O$_{3}$PbTi in Amm2 was studied in DFT (r2SCAN), where its energy of formation equals -2.53 eV per atom. Experimentally, O3PbTi (macedonite, P4mm) has a formation enthalpy of -1198.7 kJ/mol, or -2.4847 eV/atom (298.15 K).
Within r2SCAN+rVV10, Bi$_{2}$Na$_{4}$Sr in R$\bar{3}$m is found to have an energy of formation of -0.65 eV per atom.
Within r2SCAN+rVV10, Li$_{2}$Se$_{4}$SnZn in Pc is found to have an energy of formation of -0.93 eV per atom.
Within DFT (r2SCAN), Ac$_{3}$Po$_{4}$ in I$\bar{4}$3d is found to have an energy of formation of -1.55 eV per atom.
Within HSE06+D3, TaNbO4Br2 in Amm2 is found to have an energy of formation of -2.25 eV per atom.
Within DFT (r2SCAN), Cu$_{2}$MgY$_{2}$ in Cmmm is found to have an energy of formation of -0.23 eV per atom.
Within DFT (r2SCAN), AlB$_{2}$O$_{12}$P$_{3}$ in P1 is found to have an energy of formation of -2.57 eV per atom.
Within DFT (r2SCAN), O$_{4}$SnTi in P2/c is found to have an energy of formation of -2.58 eV per atom.